* orthorhombic In2BaSe4 (space group Fddd, No. 70): HSEsol, of the electrons alone, at long wavelengths birefringence Δn 0.283, RI 2.383